Calculated properties

| compound | space group | theory | remark | excess enthalpy over a mechanical mixture of Cc InP₃O₉ and Cc GaP₃O₉ [meV/atom] |
|---|---|---|---|---|
| InGaP6O18 | P1 | DFT (LDA) | doubtful: it includes the strain energy of another functional's geometry | 0.739 |